At the DFT (r2SCAN) level, ZrWSi (Fmmm) shows a total EPC strength λ of 0.628 and a mean free path le of conduction electrons at 300 K of 3.047 nm. At the DFT (r2SCAN) level, HfTiC2 (Pmmn) shows a total EPC strength λ of 0.224 and a mean free path le of conduction electrons at 300 K of 18.91 nm. At the DFT (r2SCAN) level, VW (Amm2) (in the TiW lattice) shows a total EPC strength λ of 0.697 and a mean free path le of conduction electrons at 300 K of 4.117 nm. At the DFT (r2SCAN) level, MgRhZn (Imma) shows a total EPC strength λ of 0.277 and a mean free path le of conduction electrons at 300 K of 13.43 nm. At the DFT (r2SCAN) level, Y2AgSn (Fm-3m) shows a total EPC strength λ of 0.454 and a mean free path le of conduction electrons at 300 K of 3.940 nm. At the DFT (r2SCAN) level, TaW3 (Immm) shows a total EPC strength λ of 0.162 and a mean free path le of conduction electrons at 300 K of 27.79 nm. At the DFT (r2SCAN) level, Ti2PtPd (Cmmm) shows a total EPC strength λ of 0.611 and a mean free path le of conduction electrons at 300 K of 3.519 nm. At the DFT (PBEsol) level, Ti6C (Cmmm) shows a total EPC strength λ of 0.344 and a mean free path le of conduction electrons at 300 K of 3.335 nm. At the DFT (PBEsol) level, Nb3Mo3NiAl (Pmm2) (remark: doubtful) shows a total EPC strength λ of 1.161 and a mean free path le of conduction electrons at 300 K of 1.061 nm. At the DFT (PBEsol) level, VWCN (Pm) (remark: doubtful) shows a total EPC strength λ of 0.089 and a mean free path le of conduction electrons at 300 K of 28.00 nm. At the DFT (r2SCAN) level, CoNi3Si8 (Pm-3m) (uniaxial strain ∥ [110]: -0.75%) shows a total EPC strength λ of 0.161 and a mean free path le of conduction electrons at 300 K of 30.35 nm. According to DFT (r2SCAN), MgScNi4 (F-43m) has a total EPC strength λ of 0.155 and a mean free path le of conduction electrons at 300 K of 9.824 nm. According to DFT (r2SCAN), CaYIr4 (F-43m) (remark: doubtful) has a total EPC strength λ of 1.805 and a mean free path le of conduction electrons at 300 K of 1.340 nm. According to DFT (r2SCAN), Cu3Al (Pmm2) has a total EPC strength λ of 0.229 and a mean free path le of conduction electrons at 300 K of 20.19 nm. At the DFT (r2SCAN) level, RuCu3 (Pm-3m) shows a total EPC strength λ of 0.390 and a mean free path le of conduction electrons at 300 K of 4.361 nm. At the DFT (r2SCAN) level, Ti2Hf2CN3 (Imm2) shows a total EPC strength λ of 0.584 and a mean free path le of conduction electrons at 300 K of 4.730 nm. At the DFT (r2SCAN) level, Ti2TaCN2 (Imm2) shows a total EPC strength λ of 0.629 and a mean free path le of conduction electrons at 300 K of 4.467 nm. According to DFT (r2SCAN), hafnium monoboride (HfB) (Cmcm) (in the NbB lattice) has a total EPC strength λ of 0.398 and a mean free path le of conduction electrons at 300 K of 6.289 nm. According to DFT (r2SCAN), Mo4W3Al (Pmmm) has a total EPC strength λ of 0.553 and a mean free path le of conduction electrons at 300 K of 4.175 nm. According to DFT (r2SCAN), IrRuCu2Al4 (Cmm2) has a total EPC strength λ of 0.259 and a mean free path le of conduction electrons at 300 K of 9.849 nm. According to DFT (PBEsol), Ta2VCN2 (Cm) (in the Ta2NbCN2 lattice) has a total EPC strength λ of 0.383 and a mean free path le of conduction electrons at 300 K of 3.588 nm. At the DFT (PBEsol) level, ScRhCu2 (P4/mmm) (remark: doubtful) shows a total EPC strength λ of 0.097. According to DFT (PBEsol), Y2LuInO (P4/mmm) (remark: doubtful) has a total EPC strength λ of 0.463. At the DFT (r2SCAN) level, CuHf3N4 (Pm-3m) shows a total EPC strength λ of 0.420 and a mean free path le of conduction electrons at 300 K of 6.670 nm. At the DFT (r2SCAN) level, TaTiSi2 (Pmn21) shows a total EPC strength λ of 0.412 and a mean free path le of conduction electrons at 300 K of 5.714 nm. According to DFT (PBEsol), Mo3W5 (Pmm2) (in the Nb3W5 lattice) has a total EPC strength λ of 0.309 and a mean free path le of conduction electrons at 300 K of 8.420 nm. According to DFT (PBEsol), ZrSi (Cmcm) has a total EPC strength λ of 0.229 and a mean free path le of conduction electrons at 300 K of 10.40 nm. At the DFT (r2SCAN) level, V5Al (Cmmm) shows a total EPC strength λ of 0.789 and a mean free path le of conduction electrons at 300 K of 2.048 nm. According to DFT (PBEsol), La2Ir2Ag (Immm) (in the La2Ir2Cu lattice) has a total EPC strength λ of 0.672 and a mean free path le of conduction electrons at 300 K of 3.460 nm. At the DFT (PBEsol) level, AlPdNiIn (F-43m) (remark: doubtful: two programs disagree under PBEsol) shows a total EPC strength λ of 0.634. According to DFT (PBEsol), AgAl7 (Cmmm) (on the lattice of CuAl7) has a total EPC strength λ of 0.378 and a mean free path le of conduction electrons at 300 K of 15.71 nm. At the DFT (r2SCAN) level, TiMoCu (P4/nmm) (+1.5% biaxial strain in the (100) plane) shows a total EPC strength λ of 0.259 and a mean free path le of conduction electrons at 300 K of 9.817 nm.